| Formula | Symmetry | System | Functional | Remark | Result | experiment |
|---|---|---|---|---|---|---|
| Ti4O5 | I4/m, no. 87 | under an applied pressure of 12 GPa | PBE | - | density of states within about 0.2 eV of the Fermi level 0.418 states/eV per atom | - |
| face-centered cubic gold | - | - | PBEsol | - | density of states within about 0.2 eV of the Fermi level 0.283 states/eV per atom; mean Fermi velocity 13.40 10⁵ m/s; shear modulus (Hill average) 24.47 GPa; Young's modulus (Hill average) 70.16 GPa; elastic constant C11 194.0 GPa; elastic constant C12 166.9 GPa | shear modulus = 28 GPa (hard), Young's modulus = 80 GPa (fcc, 293 K), C11 = 186 GPa (fcc, single crystal, 298 K), C12 = 157 GPa (fcc) |
| PbVNSb | P3m1 | - | PBE | - | density of states within about 0.2 eV of the Fermi level 0.568 states/eV per atom; mean Fermi velocity 5.954 10⁵ m/s; spin polarisation near the Fermi level 21.33 %; largest spin moment on one atom 1.272 μB | - |
| YbReMnSb2 | P3m1 | - | SCAN | doubtful; 4f moments left out | density of states within about 0.2 eV of the Fermi level 0.566 states/eV per atom; spin polarisation near the Fermi level 45.02 %; largest spin moment on one atom 3.286 μB | - |
| Al2CoCu | P4/mmm | - | PBEsol | - | density of states within about 0.2 eV of the Fermi level 0.484 states/eV per atom; mean Fermi velocity 4.419 10⁵ m/s | - |
| ZrRu3C | Pm-3m, no. 221 | under an applied pressure of 2 GPa | PBE | - | density of states within about 0.2 eV of the Fermi level 0.290 states/eV per atom | - |
| CoAl3 | P4/mmm, no. 123 | uniaxial strain ∥ [100]: +2.4%, transverse dimensions constant | PBE | - | density of states within about 0.2 eV of the Fermi level 0.488 states/eV per atom; mean Fermi velocity 5.510 10⁵ m/s; energy relative to the unstrained cell 5.154 meV/atom; uniaxial stress, positive in tension 4.512 GPa | - |
| In2CTe | R3m, no. 160 | +0.5% (0001) biaxial strain | PBEsol | - | density of states within about 0.2 eV of the Fermi level 0.018 states/eV per atom; energy relative to the unstrained cell 0.463 meV/atom; mean in-plane stress, positive in tension 0.671 GPa | - |